Calculated properties

With PET-MAD-S 1.6 (machine-learned potential), we obtain for Hg substituting for Cd (site 2 of 2) in Cd3ZnS4 in P-4m2 (1 in 12) a substitution energy of 1.23 eV. Calculations on a Ge-for-Al substitution (GeAl) in MnAlF5 in Cmcm, no. 63 (substituted fraction x = 1/6) with r2SCAN meta-GGA yield a cell length a of 3.630 Å, a lattice constant b of 9.919 Å, a ⟨d⟩ from the doped site to its 6 NNs of 1.955 Å and a relative variation of the volume per atom of 2.356 %. With r2SCAN+D3(BJ), we obtain for CuAgBrCl3 in P1, no. 1 a volume per atom of 23.4 Å³ per atom. Calculations on Au substituting for Cu (6-fold site) in SrPtCu4 in P-6m2 (1 in 24) with r2SCAN meta-GGA yield a cell length a of 5.265 Å, a cell parameter along the c axis of 4.109 Å, a ⟨d⟩ from the doped site to its 6 NNs of 2.588 Å and a relative variation of the volume per atom of 1.271 %. Calculations on a (10-10) film of Mg5Cu (about 9 Å thick ({11-20} on the underlying hexagonal axes), with Zn for the outermost Mg) with DFT (PBEsol) yield a vacuum work function of 4.14 eV. Calculations on Pb2UCoO6 in Fm-3m, no. 225 with PBEsol+U yield a volume per atom of 13.6 Å³ per atom. Calculations on Hf2Ni4ZnGa in P-3m1, no. 164 with r2SCAN+rVV10 yield an E_form of -0.52 eV atom⁻¹. Calculations on a (1 0 0) slab of LiCaBi in Pnma, no. 62 (film 3.8 angstroms in thickness) with r2SCAN+D3(BJ)-ATM yield a surface energy of 0.69 J/m2. With r2SCAN meta-GGA, we obtain for the (010) surface of Sc2CoSi2 in C2/m (3.9 Å film) a surface energy of 2.03 J/m2. With HISS, we obtain for a (110) film of Mg4AgIn5 (about 9 Å thick, with Sn for the outermost In) a vacuum work function of 4.02 eV. With HSE06 hybrid DFT, we obtain for a (1 0 0) slab of Ti6RhCu in I4/mmm, no. 139 (film 8.5 angstroms in thickness) a density of states N(E) averaged over approximately E_F ± 0.2 eV of 0.783 states/eV per atom. Calculations on Ni substituting for V (7-fold site) in V5S4 in I4/m (1 in 15) with r2SCAN meta-GGA yield a density of states N(E) averaged over approximately E_F ± 0.4 eV of 0.567 states/eV per atom. Calculations on ordered CdS0.4Se0.6 in Cm, no. 8 with CAM-B3LYP yield a calculated band gap E_g of 4.44 eV. Calculations on a Cu-for-Ni substitution (CuNi) in RhNiSi2 in P4mm, no. 99 (substituted fraction x = 1/8) with HSE06 hybrid DFT yield a density of states N(E) averaged over approximately E_F ± 0.4 eV of 0.221 states/eV per atom. Calculations on CsVSe2 in C2/c, no. 15 with DFT (PBEsol) yield a volume per atom of 31.7 Å³ per atom. Calculations on the (110) surface of WAs in I41md (4.7 Å film) with DFT (PBEsol) yield a density of states N(E) averaged over approximately E_F ± 0.2 eV of 0.594 states/eV per atom.